{"compound": "regular Ge-Ge bond near the nitrided GeO2/Ge(001) interface", "system": "1.1 Å into the Ge from interface 2, total charge 0, reaction: among the atoms of Ge-Ge + NH3, a step that breaks Ge-N, Ge-Ge and N-H and forms Ge-H, Ge-H, Ge-O and Ge-N", "method": "DFT-HSE06", "remark": "one path at one site in one model; an end point may not be fully relaxed; the path dips below its start; not checked against measurements", "reaction energy (final less initial state) [eV]": 0.92}
{"compound": "a C dangling bond (backed by three Si, a C adatom over a second-layer C) near the interface of SiO2 on the polar faces of 4H-SiC", "system": "0.5 Å into the amorphous SiO2 from interface 1, the Si face, (0001), of 4H-SiC against SiO2, total charge 0, reaction: C• + HF → C-F + H", "method": "r²SCAN+rVV10", "remark": "one path at one site in one model; the released atom ends up bonded, not free; an end point may not be fully relaxed; the path dips below its start; not checked against measurements", "reaction energy (final less initial state) [eV]": -0.37}